At the CAM-B3LYP level, a neutral Zn vacancy (site 1 of 2) in monoclinic CdZn₂O₃ in P2₁ (24 atoms per supercell) (remark: doubtful: the run may have ended in a false, metastable or unconverged electronic or spin state) shows a calculated widest DOS gap near the Fermi level E_F of 1.013 eV, a calculated energy gap between occupied and unoccupied states of 0.000 eV and a maximum local spin moment of 0.530 μ_B. At the HSE level, the (001) facet of monoclinic Cu₂HfS₂Se in C2/m (13.3 Å thick) shows a specific surface energy of 0.33 J/m2. According to BEEF-vdW, orthorhombic HfB in Cmcm has a calculated energy gap of 0.00 eV. In experiments on HfB (cubic, Fm-3m), the band gap is 0 eV (a metal, no gap). At the DFT-LDA level, the (100) facet of tetragonal Rb₂CdCl₂Br₂ in I4/mmm (10.4 Å thick) shows an IP of 6.27 eV.